Computed values

Within HSEsol, tetragonal Mn6GaGe (space group P4/mmm, no. 123) is found to have a calculated bandgap energy of 0.0 eV.
Al2SSeTe (space group Cm) (on the lattice of Ga2SSeTe) was studied in GW (G0W0 from HSE06), where its calculated bandgap energy equals 2.9 eV.
Within r2SCAN, orthorhombic MnPdP (space group Pmmn, no. 59) (↑↓↑↓ spin order) is found to have a calculated bandgap energy of 0.0 eV.
A two-dimensional structure of Hg6TeS3Se2 was studied in HSE06@PBE, where its calculated bandgap energy equals 0.9 eV.
Within HSE06, orthorhombic In8C4S2TeSe (space group Imm2, no. 44) is found to have a calculated bandgap energy of 0.0 eV.
Within BEEF-vdW, cubic Ta6PdPt (space group Pm-3, no. 200) (uniaxially strained by +1.6% along [111], zero transverse strain) is found to have a calculated bandgap energy of 0.0 eV.
tetragonal Ag4Cu3Al (space group I4/mmm, no. 139) ([001] axis strained uniaxially by +2.4%) was studied in r2SCAN, where its calculated bandgap energy equals 0.0 eV.
Within HSE06, orthorhombic Cu2Co3PtAl2 (space group Pmmm, no. 47) (using the Ir2Co3PtAl2 cell parameters) is found to have a calculated bandgap energy of 0.0 eV.
trigonal SnTeSe (space group P-3m1, no. 164) was studied in HSE06, where its calculated bandgap energy equals 0.0 eV.
monoclinic TaTiSi4 (space group P2/c, no. 13) (+1.5% (100) biaxial strain) was studied in OFR2, where its calculated bandgap energy equals 0.0 eV.
Within GLLB-SC, monoclinic Li2CdSiS2Se2 (space group Cc, no. 9) (+1.5% (001) biaxial strain) is found to have a calculated bandgap energy of 3.3 eV.
Within HSE06, OsRuFe2P4 (space group Pm) is found to have a calculated bandgap energy of 0.0 eV.